Simulation summary

[r²SCAN+rVV10 with HSE06 band edges] Ar (100) [Fm-3m] deposited on Cu2WS4 (001) [I-42m]: VBO (film relative to the substrate) = -4.66 eV, CBO (film relative to the substrate) = 3.45 eV
[r²SCAN] Zn in place of Ge or Si at the interface of Si0.75Ge0.25 on Si(001), 1.69×10¹⁴ per cm² (remark: the alloy is an ordered stand-in): energy of the substitutional solute deep inside the Si region, relative to the primary interface site = 0.24 eV, relative energy ΔE (Si site, Si atomic layer 6, main interface site = 0) = 0.24 eV, substitutional impurity energy in the third atomic plane of silicon, referenced to the principal interface site = 0.21 eV, relative energy E_rel on a lattice site in the 1st atomic plane of Si (main interface site taken as zero) = 0.19 eV, total energy with the impurity replacing Si in the first atomic layer of Si0.75Ge0.25 minus that with it at the main interface site = 0.08 eV, site energy when replacing germanium in the second atomic layer of Si0.75Ge0.25, with the main interface site taken as zero = 0.09 eV
[dielectric-dependent PBE0] Y0.8Al0.2O1.5 on top of GaN (remark: a learned potential made the glass): calculated gate dielectric bandgap = 6.093 eV
[r²SCAN+rVV10 with HSE06 band edges] monolayer SnS on TiN(110) (remark: the sheet didn't stay whole; this method failed a lab check: a barrier's change between two contacts, against spectra): electron barrier height = 1.248 eV, hole barrier height = 0.889 eV
[r²SCAN+rVV10] Au(001) on SrF2(111) (fluorite structure) (remark: this method failed a lab check: a work of adhesion's change between two substrates): interfacial work of separation = 0.45 J/m², work of adhesion (capped at twice the metal surface energy) = 0.45 J/m², θ_c = 133 degrees
[r²SCAN+rVV10] LaZn5 (10-10) [P6/mmm] on a XeF2 (101) [I4/mmm] substrate: minimum interfacial distance = 1.94 Å
[r²SCAN+rVV10 with HSE06 band edges] F-43m GaP(100) on I4/mcm TlSe(110): VBO (film relative to the substrate) = -0.09 eV, CBO (film relative to the substrate) = 1.60 eV
[r²SCAN+rVV10 with HSE06 band edges] I4/mcm BaTe2(100) on I-42m Cu2CdSnTe4(101): VBO (film relative to the substrate) = -0.17 eV, CBO (film relative to the substrate) = 0.40 eV
[r²SCAN with HSE06 band edges] Si (001) covered by LaPd3 (remark: this method failed its lab check): electron barrier height = 0.40 eV, hole barrier height = 0.72 eV
[r²SCAN] 3C-SiC (110) covered by Nb3Os: interface energy = 1.70 J/m²
[r²SCAN with HSE06 band edges] GaN (0001) covered by Hf3Rh5 (remark: this method failed its lab check): electron barrier height = 0.64 eV, hole barrier height = 2.51 eV
[r²SCAN+rVV10] CaTiO3 (010) [Pnma] on a GaN (11-20) [P6_3mc] substrate: interfacial work of separation = 2.42 J/m², minimum interfacial distance = 1.93 Å, dipole potential step across the interface = -0.18 eV
[r²SCAN+rVV10 with HSE06 band edges] SnO2 (101) [P4_2/mnm] contacted by ZrSi2 (001) [Cmcm] (remark: this method failed a lab check: a barrier's change between two metals on one substrate): electron barrier height = 0.03 eV, hole barrier height = 2.83 eV
[r²SCAN] Al_Si substitutional impurity at the CoSi2(111)∥Si(111) interface, type-A orientation, sheet concentration of 0.65×10¹⁴ atoms/cm² (remark: the contact is strongly strained; an idealized interface; this method failed its lab check): interfacial segregation energy (Si bulk reference) = -1.34 eV, ΔE_seg (CoSi2 bulk → interface) = -0.49 eV
[r²SCAN+rVV10] Pm-3m ZrIr3(111) on I41/amd Sn(100): interfacial work of separation = 3.11 J/m², minimum interfacial distance = 2.63 Å, contact potential difference = 0.64 eV
[r²SCAN] TiP on β-Ga2O3(100): interface energy = -0.56 J/m²
[r²SCAN] Si (001) covered by Ni3Si, with As segregation: interface energy = 0.78 J/m²
[r²SCAN+rVV10] BaAg2 (112) [Imma] on a TiN (100) [Fm-3m] substrate: interfacial work of separation = 0.93 J/m², minimum interfacial distance = 2.36 Å, contact potential difference = -0.01 eV
[r²SCAN+rVV10] SrRuO3 (010) [Pnma] on a BaMoO4 (001) [I4_1/a] substrate: minimum interfacial distance = 2.08 Å, dipole potential step across the interface = 0.83 eV
[r²SCAN+rVV10] I4/mmm Pt2Si(112) on P4mm BaTiO3(110): minimum interfacial distance = 1.71 Å, dipole potential step across the interface = 1.68 eV
[r²SCAN+rVV10] SrSb2O6 (10-11) [P-31m] on a ZnSnSb2 (110) [I-42d] substrate: interfacial work of separation = 0.88 J/m², minimum interfacial distance = 1.90 Å, dipole potential step across the interface = 0.46 eV
[r²SCAN+rVV10] Ti3Ge (110) [I-4] on a CdSe (11-20) [P6_3mc] substrate: minimum interfacial distance = 2.51 Å, dipole potential step across the interface = -0.85 eV
[r²SCAN] ZrC on Ge(110): interface energy = 0.61 J/m²
[r²SCAN+rVV10] Cu2CdSnS4 (001) [I-42m] on an AlInP2 (001) [P-4m2] [zincblende (100)] substrate: interfacial work of separation = 1.45 J/m², minimum interfacial distance = 2.24 Å, dipole potential step across the interface = -0.31 eV
[r²SCAN] amorphous Sr0.6Hf0.4O1.4 on Si (remark: a learned potential made the glass; this method failed its lab check): insulator density = 6.041 g/cm3, insulator ε_∞ = 3.359
[r²SCAN+rVV10] Pm-3m Ba3SnO(110) on Fm-3m NbC(100): interfacial work of separation = 0.82 J/m², minimum interfacial distance = 2.91 Å, contact potential difference = -1.77 eV
[r²SCAN+rVV10] Mo2GaC (10-12) [P6_3/mmc] on a LaTe (100) [Fm-3m] substrate: interfacial work of separation = 2.01 J/m², minimum interfacial distance = 2.63 Å, contact potential difference = 1.24 eV
[r²SCAN+rVV10] Au (100) [Fm-3m] on a CsF (100) [Fm-3m] substrate: minimum interfacial distance = 3.88 Å, dipole potential step across the interface = 0.63 eV
[r²SCAN+rVV10] Pbcn Mo2C(010) on Fddd RuAl2(001) (remark: this method failed a lab check: work of separation): interfacial work of separation = 4.02 J/m²
[r²SCAN+rVV10] Cu3Sn (001) [Pmmn] on a CaBr2 (100) [Pnnm] substrate: minimum interfacial distance = 2.61 Å, dipole potential step across the interface = -1.00 eV
[r²SCAN] PdSi on AlGaN2(000-1): interface energy = 1.26 J/m²
[r²SCAN+rVV10] RbBr (100) [Fm-3m] on a La2SiO5 (10-1) [P2_1/c] substrate: interfacial work of separation = 0.45 J/m², minimum interfacial distance = 2.68 Å, dipole potential step across the interface = -0.69 eV